Calculated properties

YTaC2 (space group R-3m)
functional: r²SCAN
shear modulus: 165 GPa
Young's modulus: 397 GPa

tetragonal K3Ta(O2)4 (potassium tetraperoxotantalate) (space group I-42m, No. 121)
functional: DD-r2SCANH with spin-orbit coupling
calculated band gap: 7.9 eV

rhombohedral CaGa2I6 (space group R3, No. 146), start: r²SCAN
functional: GW (G0W0@r2SCAN)
calculated band gap: 4.2 eV

monoclinic MgIrO4 (space group P2/c, No. 13)
functional: r²SCAN
density: 7.18 g/cm³
energy above competing phases: 51 meV/atom
cohesive energy: 4.82 eV/atom